Computed values

With the study of a defect (r2SCAN, against HSE06's band edges), we obtain for a substitutional Cu impurity at the Y site in M'-type yttrium orthotantalate a defect formation enthalpy at mid-gap E_F under the growth conditions most favourable to the defect of 0.98 eV.

With the study of a defect (r2SCAN, against HSE06's band edges, with one trapped carrier's self-interaction removed), we obtain for interstitial Na in BaTiO3 [Amm2] a defect formation enthalpy at mid-gap E_F under the growth conditions most favourable to the defect of 1.86 eV and an interstitial E_f at E_F = E_g/2 (elemental chemical potential) of 1.86 eV.

With the study of a defect (r2SCAN, against HSE06's band edges), we obtain for a substitutional N impurity at the O site in cuprite dicopper oxide a defect formation enthalpy at mid-gap E_F under the growth conditions most favourable to the defect of 2.20 eV.

With the study of a defect (r2SCAN+rVV10, against HSE06's band edges), we obtain for a substitutional Sn impurity at the Te site in zinc-blende magnesium telluride a defect formation enthalpy at mid-gap E_F under the growth conditions most favourable to the defect of 2.26 eV.